First-principles data

PBE run on CuAl2-type Cr2B finished: density = 6.77 g cm⁻³, decomposition energy ΔEd (compound minus competing phases) = -1 meV/atom, atomisation energy per atom = 5.21 eV atom⁻¹, DOS at EF = 0.88 per eV per atom; vs measured: density 6.53 g/cm³ (CuAl2 type, theoretical (X-ray) density)
PET-OMat, harmonic (on a structure that the potential relaxed and DFT didn't) run on Li3Cr2O5 (space group #1) finished: minimum optical mode frequency at Γ from a machine-learning force field (MLFF, imaginary modes negative) = 173 cm-1, ML-potential frequency of the top Gamma-point phonon excluding the LO shift = 625 cm-1, lowest vibrational wavenumber among modes that double the unit cell (machine-learned force field, negative when imaginary) = 92 cm-1, MLIP minimum phonon frequency ω_min (negative if imaginary, otherwise 0) = 0 cm-1, upper limit of the phonon spectrum predicted by an ML potential = 665 cm-1, mean phonon frequency ⟨ω⟩ (MLIP) = 370 cm-1
PBE run on Na3(BF4)I2 (space group #121) finished: volume = 22.7 Å³/atom
r2SCAN+rVV10 run on chalcopyrite ZnGeP2 (space group #122) finished: density = 4.21 g cm⁻³, decomposition energy ΔEd (compound minus competing phases) = -46 meV/atom, atomisation energy per atom = 3.49 eV atom⁻¹; vs measured: density 4.17 g/cm³ (chalcopyrite)
r2SCAN+D4 run on N2SeS2O2 (space group #15) finished: lattice energy (E_latt) = 88.1 kJ mol⁻¹
r2SCAN+rVV10 run on Cs2Tl5Br7 (space group #166) finished: volume = 33.2 Å³/atom
r2SCAN run on Na2Ba2W3O12 (space group #1) finished: volume = 18.2 Å³/atom
r2SCAN+rVV10 run on GaSbSe3 (space group Pnma) finished: volume = 26.2 Å³/atom
r2SCAN+D4 run on H7P3O5Cl2 (space group #1) finished: density = 1.75 g cm⁻³, decomposition energy ΔEd (compound minus competing phases) = 86 meV/atom
r2SCAN+D4 run on AgGaP2Se6 (space group #163) finished: magnetization M = 0.00 μ_B/atom
r2SCAN run on ZrSnF6 (space group #225) finished: magnetization M = 0.00 μ_B/atom
HSE06 run on B2SeS (space group #166) finished: calculated direct band gap = 3.83 eV
r2SCAN+rVV10 run on GdYI6 (space group #148) finished: volume = 41.1 Å³/atom
r2SCAN run on CaNiGe2 (space group #63) finished: density = 5.56 g cm⁻³, decomposition energy ΔEd (compound minus competing phases) = -11 meV/atom, atomisation energy per atom = 4.19 eV atom⁻¹, DOS at EF = 0.42 per eV per atom
r2SCAN run on Cs2K2P2O7 (space group #8) finished: calculated band-gap energy = 5.38 eV
r2SCAN run on BaCdAu2(CN)6 (space group #44) finished: density = 3.44 g cm⁻³, decomposition energy ΔEd (compound minus competing phases) = 321 meV/atom, atomisation energy per atom = 5.22 eV atom⁻¹